| Compound | Case | Functional | Remark | Mean net atomic charge (Bader) before modification, surface C that gains 1 added S neighbors [e] | Mean QTAIM (Bader) atomic charge of surface C in the modified surface, 1 added S attached [e] | Mean d(C–Si) of intact back bonds, pre-modification, surface C receiving 1 added S [angstrom] | Mean C–Si back-bond length after modification, intact back bonds of surface C bonded to 1 added S [angstrom] |
|---|---|---|---|---|---|---|---|
| 4H-SiC(11-20), clean before adsorbing 14.9 S nm⁻² | simulation cell with a 1.07 nm² cross-section parallel to the surface | r2SCAN+rVV10 | a rebuilt layer, which a real surface needn't reach | -2.78 | -1.69 | 1.787 | 1.935 |